First-principles data

Crystal, Symmetry, Case, Method, Substitution energy [eV]
Ni3 Pt3 Ti2, "Pmmm, orthorhombic", "substitutional hafnium on the titanium site (Hf_Ti), 1 of 8 replaced", GGA-PBEsol, -0.31